Computed values

Q: What does DFT (PBE) give for C2HfSi in P63mc, #186 (remark: doubtful: it includes the strain energy of another functional's geometry)?
A: The formation energy per atom is -0.05 eV/atom.

Q: What does DFT-LDA give for CaGe2 in P-3m1?
A: The formation energy per atom is -0.52 eV/atom.

Q: What does PET-OMAD-S (machine-learned potential) give for Al2GaIn3N6 in Cm, #8?
A: The formation energy per atom is -0.54 eV/atom.

Q: What does DFT (PBE) give for C4Ni4Sm in P42/n, #86?
A: The formation energy per atom is 0.12 eV/atom.

Q: What does PW91 give for ordered W0.5Mo0.5O3 in Fm-3m, #225?
A: The formation energy per atom is -2.06 eV/atom.

Q: What does r2SCAN meta-GGA give for CHf4Mo2N5 in P-3m1, #164?
A: The formation energy per atom is -1.17 eV/atom.

Task: estimate the DFT (PBE) result for ordered Ta0.5Nb0.5O2 in P-421m, #113 (remark: doubtful: it includes the strain energy of another functional's geometry).
Answer: formation energy per atom -2.61 eV/atom

Task: estimate the revTPSS result for ordered Ta0.75Nb0.25C in Cmmm, #65 (remark: doubtful: it includes the strain energy of another functional's geometry).
Answer: formation energy per atom -0.70 eV/atom

Task: estimate the DFT (PBE) result for Ge2Ni3PtSi2 in P4mm, #99.
Answer: formation energy per atom -0.34 eV/atom

Q: What does DFT (PBEsol) give for Sr2RuSnO6 in P4/mbm?
A: The formation energy per atom is -2.11 eV/atom.

Q: What does DFT-LDA give for N3Nb2Ta in P-6m2, #187 (remark: doubtful: it includes the strain energy of another functional's geometry)?
A: The formation energy per atom is -1.58 eV/atom.

Task: estimate the DFT (PBEsol) result for Ca2Y2CSb2 in P-6m2.
Answer: formation energy per atom -0.47 eV/atom

Task: estimate the r2SCAN+D3(BJ) result for cubic LaAlO3 in Pm-3m (remark: doubtful: it includes the strain energy of another functional's geometry).
Answer: formation energy per atom -3.74 eV/atom
As measured, La2Al2O6 (R-3c) has a formation enthalpy of -3588 kJ/mol (298 K).

Task: estimate the SevenNet-0 (machine-learned potential) result for GeO4Zr in Cmmm, #65.
Answer: formation energy per atom -2.43 eV/atom

Q: What does AM05 give for Al3As2Sb in I-4m2?
A: The formation energy per atom is -0.26 eV/atom.

Q: What does DFT-LDA give for Co3P4Rh3Sc in Pm, #6 (remark: doubtful: it includes the strain energy of another functional's geometry)?
A: The formation energy per atom is -0.92 eV/atom.

Q: What does DFT (PBE) give for CuSn4 in Ccce, #68 (remark: doubtful: it includes the strain energy of another functional's geometry)?
A: The formation energy per atom is 0.04 eV/atom.

Task: estimate the optB88-vdW result for Re2ScTaV2 in Imm2, #44.
Answer: formation energy per atom -0.31 eV/atom

Q: What does revPBE give for ordered In0.5Al0.5N in I41/amd, #141 (remark: doubtful: it includes the strain energy of another functional's geometry)?
A: The formation energy per atom is -0.11 eV/atom.

Task: estimate the DFT (PBE) result for In2Mn6PrSn4 in P6/mmm, #191.
Answer: formation energy per atom -0.02 eV/atom

Q: What does DFT (PBE) give for ordered Sb0.5P1.5Al in P3m1, #156?
A: The formation energy per atom is -0.21 eV/atom.

Q: What does SevenNet-0 (machine-learned potential) give for HgNiPb4 in I422, #97?
A: The formation energy per atom is 0.12 eV/atom.

Task: estimate the DFT (PBE) result for LiO2Sb in R-3m, #166.
Answer: formation energy per atom -1.27 eV/atom

Task: estimate the PET-OMat-S (machine-learned potential) result for H3KNb in Pm-3m, #221.
Answer: formation energy per atom 0.14 eV/atom